## C₂H₅ on Ru(0001) precovered with C5HF6O2 (hfac) at 1.3 per nm², 1.59 nm² cell, hfac: hexafluoroacetylacetonate
rev-vdW-DF2 results
nearest surface Ru distance from adsorbate C: 2.20 Å
nearest surface Ru distance from adsorbate H: 1.96 Å
longest carbon-hydrogen bond length in the adsorbate: 1.16 Å
C–C bond length in the adsorbate: 1.52 Å